First-principles data

| formula | space group | theory | permittivity at 633 nm (ε1) | permittivity at 633 nm (ε2) |
|---|---|---|---|---|
| FeRhPd₂ | P4mm | r2SCAN | -11 | 25 |
| CaIrSb | Pnma | r2SCAN | -1.2 | 9.2 |